{"formula": "RhCo5Ni2", "sg": "Pmmn", "xc": "PET-OMat-S (machine-learned potential)", "lowest optical-branch frequency at the BZ center (negative for an imaginary mode) [1/cm]": 86.12}
{"formula": "rhombohedral Ca2LaN2(11-20) slab", "sg": "R-3m, No. 166", "case": "7.4 Å thin film", "xc": "HISS", "remark": "doubtful: it includes the strain energy of another functional's geometry", "surface energy per unit area [J m⁻²]": 0.89}
{"formula": "orthorhombic ZnSnPSb", "sg": "I212121, No. 24", "case": "C-on-P substitution, 1 in every 8 substituted", "xc": "MACE-MPA-0 (machine-learned potential)", "substitution energy [eV]": 2.80}
{"formula": "trigonal Ge2As2Te5", "sg": "P-3m1, No. 164", "case": "Pd-on-Ge substitution, 1 in every 8 substituted", "xc": "PBEsol", "calculated E_LUMO − E_HOMO [eV]": 0.000}